r2SCAN+rVV10 run on Pd7InGa2(114) (I4/mmm) finished: work function = 4.74 eV
DFT (r2SCAN) run on Zr6N(11-21) (P-31m) finished: work function = 3.76 eV
DFT (r2SCAN) run on BaZnOTe (P3m1) finished: calculated band gap = 2.45 eV
hybrid DFT (HSE06) run on Cd3ZnSe4 (P-43m) finished: lattice thermal conductivity in its best direction at 300 K by the Boltzmann equation in HSE06 = 6.92 W/(m K)
DFT (r2SCAN) run on Mg2InSbN4 (Pmn2_1) finished: lattice thermal conductivity in its best direction at 300 K by the Boltzmann equation in r2SCAN = 61.09 W/(m K)
DFT (r2SCAN) run on HfTa3Si2 (Fmm2) finished: volume = 16.5 Å³/atom
r2SCAN+rVV10 run on Sr14Nb6O29 (P1) finished: change of the mean refractive index with pressure = 4.17 10⁻³ per GPa, largest stress-optic coefficient = 3.10 per TPa, largest acousto-optic figure of merit for longitudinal sound = 1.53 10⁻¹⁵ s³/kg, largest Brillouin figure n⁷p²/ρv = 88.0 10⁻⁹ m² s/kg
DD-r2SCANH with spin-orbit coupling run on BaInAlTe4 (P4/nbm) finished: excess of the least direct gap over the band gap by DD-r2SCANH = 0.14 eV
DFT (r2SCAN) run on NiGeO3 (R-3) finished: lowest optical vibration at Γ = 179 cm⁻¹
Eliashberg theory (on r2SCAN's linear response, with PBEsol's spin-orbit correction) run on ScHf2Sn (P4/mmm), spin-orbit: if heavy finished: coherence length without defects in r2SCAN, with any correction for spin-orbit coupling = 121 nm, spread of the superconducting gap over the Fermi surface in r2SCAN, with any correction for spin-orbit coupling = 34 %, product of λ and the phonons' mean square energy in r2SCAN, with any correction for spin-orbit coupling = 125 meV²
Eliashberg theory (on r2SCAN's linear response, with PBEsol's spin-orbit correction) run on Ta3WB4 (Amm2) finished: Sommerfeld coefficient γ in r2SCAN, with any correction for spin-orbit coupling = 7.14 mJ/(mol K²), superconducting temperature by anisotropic Eliashberg theory in r2SCAN, with any correction for spin-orbit coupling = 0.4 K, electron-phonon coupling λ in r2SCAN, with any correction for spin-orbit coupling = 0.39, superconducting temperature by isotropic Eliashberg theory in r2SCAN, with any correction for spin-orbit coupling = 0.4 K, London penetration depth without defects in r2SCAN, with any correction for spin-orbit coupling = 45 nm, coherence length without defects in r2SCAN, with any correction for spin-orbit coupling = 1562 nm
hybrid DFT (HSE06) run on Al2TeSe4 (I4/m) finished: calculated least direct gap = 2.58 eV
hybrid DFT (HSE06) run on BaCaZr2O6 (I4mm) (remark: without LO-TO splitting) finished: top optical phonon = 829 cm-1
hybrid DFT (HSE06) run on Ti2Sn3O10 (Cmm2) finished: calculated least direct gap = 3.59 eV, calculated band gap with spin-orbit coupling = 3.60 eV
hybrid DFT (HSE06) run on SrZr(BO3)2 (R-3) finished: calculated band gap = 6.53 eV
r2SCAN+U run on layered lithium chromite finished: energy of formation = -2.41 eV/atom